DFT results

- ZrTiPt2Si2 in P-4m2, -2.4% biaxial strain in the (100) plane, other dimensions held: B1WC calculated VBM–CBM gap 1.9 eV
- Hf2PtS2Se4 in P3m1: HSE06 calculated VBM–CBM gap 0.9 eV